DFT results

[r²SCAN+U with independent particles and HSE06's gap, where absorption reaches 1 per μm] Ni2O3 (R-3), gap: HSE06, wavelength: 589, thickness: 500 (remark: by direct transitions alone, 0.06 eV above the indirect gap): photon energy at which absorption reaches 1 per μm = 1.88 eV
[r²SCAN with independent particles and HSE06's gap, where absorption reaches 1 per μm] CrO6TaTi (P42nm), gap: HSE06, wavelength: 193, thickness: 500 (remark: by direct transitions alone, 0.23 eV above the indirect gap): photon energy at which absorption reaches 1 per μm = 3.78 eV
[r²SCAN+U+rVV10 with independent particles and r²SCAN+U+rVV10's gap, where absorption reaches 1 per μm] orthorhombic CuGeO3 (Pmma) (remark: by direct transitions alone, 0.38 eV above the indirect gap): photon energy at which absorption reaches 1 per μm = 2.82 eV
[r²SCAN with independent particles and HSE06's gap, where absorption reaches 1 per μm] NO5Ta2Y (Pc), gap: HSE06, wavelength: 589, thickness: 500: photon energy at which absorption reaches 1 per μm = 4.25 eV
[r²SCAN+U with independent particles and r²SCAN+U's gap, where absorption reaches 1 per μm] double perovskite La2MnNiO6 (P21/c), gap: own, wavelength: 413, thickness: 200 (remark: by direct transitions alone, 0.59 eV above the indirect gap): photon energy at which absorption reaches 1 per μm = 2.38 eV
[r²SCAN+rVV10 with independent particles and HSE06's gap, where absorption reaches 1 per μm] Cl4S2SnZn2 (P-4m2) (remark: by direct transitions alone, 0.26 eV above the indirect gap): photon energy at which absorption reaches 1 per μm = 2.99 eV
[r²SCAN with independent particles and HSE06's gap, where absorption reaches 1 per μm] AgCa2O3 (Aem2) (remark: by direct transitions alone, 0.03 eV above the indirect gap): photon energy at which absorption reaches 1 per μm = 1.04 eV
[r²SCAN with independent particles and G0W0's gap, where absorption reaches 1 per μm] tetragonal ZrOS (P4/nmm), gap: G0W0, wavelength: 193, thickness: 500 (remark: 0.77 eV above the gap): photon energy at which absorption reaches 1 per μm = 2.57 eV
[r²SCAN+D4 with independent particles and HSE06's gap, where absorption reaches 1 per μm] Ge5S6 (C2/m) (remark: by direct transitions alone, 0.09 eV above the indirect gap): photon energy at which absorption reaches 1 per μm = 1.47 eV
[r²SCAN with independent particles and G0W0's gap, where absorption reaches 1 per μm] B1 MgSe (remark: by direct transitions alone, 0.83 eV above the indirect gap): photon energy at which absorption reaches 1 per μm = 4.38 eV
[r²SCAN+rVV10 with independent particles and HSE06's gap, where absorption reaches 1 per μm] AsCd2I (P3m1): photon energy at which absorption reaches 1 per μm = 0.55 eV
[r²SCAN with independent particles and HSE06's gap, where absorption reaches 1 per μm] Ni5Sb5YZr3 (P1) (remark: by direct transitions alone, 0.63 eV above the indirect gap): photon energy at which absorption reaches 1 per μm = 1.32 eV